Q: What does PBE0-D3(BJ)//ωB97X-D3(BJ) give for the gas-phase dissociation SiH3(hmds) → SiH3 + hmds (hmds: bis(trimethylsilyl)amido) (remark: not checked against measurements)?
A: The bond dissociation energy D_0 is 4.39 eV.

Q: What does harmonic transition-state theory on rev-vdW-DF2 give for cyclo[C(CH2CH3)CH2CH2CH2CH2]* to cyclo[C(CH2CH3)CH2CH2CH2CH]* + H* over Ni-terminated δ-Ni2Si(100) (axes b < a < c) (remark: this method missed its lab check on barriers)?
A: The log10 of the forward rate coefficient in s⁻¹ at 200 °C is 13.0, the log10 of the forward rate coefficient in s⁻¹ at 300 °C is 13.1, the log10 of the forward rate coefficient in s⁻¹ at 400 °C is 13.1 and the log₁₀(k_−1/s⁻¹), reverse step, per site with θ = 1 for each reacting adsorbate, T = 300 °C is 8.7.